Computed values

crystal & system & functional & remark & result \\
\hline
H/Si(100)-(2×1) at 1 ML coverage (one H on each dimerized Si) & band of the antisymmetric Si-Cl stretch of Cl bonded to Si (one mode per cell) at the reacting site after the step Si-H* + Si(nPr)Cl3 → Si-Si(nPr)Cl2* + HCl, simulation cell of 1.2 nm² & DFT-PBEsol & not checked against measurements; the product may have lower forms; rough, from few k-points & infrared intensity (per cell, summed over both in-plane directions) 150 km/mol \\
α-cristobalite SiO$_{2}$(101) with a single-silanol density of 4.9 nm⁻² & band of the rock of SiH2 bonded to I and O (mixed with the twist of SiH2 bonded to I and O; skeletal bend at SiH2 bonded to I and O; one mode per cell) at the reacting site before the step O-SiH2I* + H2O → O-SiH2(OH)* + HI (earlier: SiH2I2 binds at O-H and loses I as HI), simulation cell of 1.6 nm² & r²SCAN+rVV10 & not checked against measurements & infrared intensity (per cell, field normal to the surface) 2.7 km/mol \\